DFT results

gas-phase ligand transfer Zr(N(CH₃)₂)4 + SiH₂Cl₂ -> Zr(N(CH₃)₂)3Cl + SiH₂ClN(CH₃)₂ by r2SCAN-D4//ωB97X-D3(BJ) (remark: not checked against measurements) => singlet TS enthalpy at 298 K with respect to the isolated reactants (step 2 of 2) -35.8 kJ/mol